First-principles data

When a vacant oxygen site (VO) in cubic SrGeO3 is calculated with the study of a defect (r2SCAN, against HSE06's band edges), the defect's formation energy in mid-gap, under the growth that favours it is -1.57 eV. When interstitial oxygen (O_i) in monoclinic Bi2Si2O7 (space group C2/m) is calculated with the study of a defect (r2SCAN, against HSE06's band edges), the defect's formation energy in mid-gap, under the growth that favours it is 0.94 eV and the interstitial's formation energy in mid-gap, from its element is -0.16 eV. We ran the study of a defect (r2SCAN, against HSE06's band edges) on a hydrogen interstitial defect (H_i) in orthorhombic Al2SnO4 (space group Ama2) and found that its defect's formation energy in mid-gap, under the growth that favours it is 1.40 eV. We ran the study of a defect (r2SCAN+rVV10, against HSE06's band edges) on a hydrogen interstitial defect (H_i) in kesterite Cu2BeSnSe4 and found that its defect's formation energy in mid-gap, under the growth that favours it is 1.71 eV.